Formula  System  Method  Average AIM (Bader) charge of Na [e]  Average AIM (Bader) charge of Hf [e]  Average AIM (Bader) charge of O [e]
vacancy-compensated Na-doped HfO2 (monoclinic, P21/c) with 6.25% Na on cation sites and 4.69% vacancies on O sites  fully relaxed, single Hf30Na2O61 SQS  r²SCAN+rVV10  0.87  2.71  -1.36